Ag2InBS4 (101) (space group No. 82), Ag-terminated, with S beneath, from the bulk band edges / DFT-HSE06 / ionization potential: 6.07 eV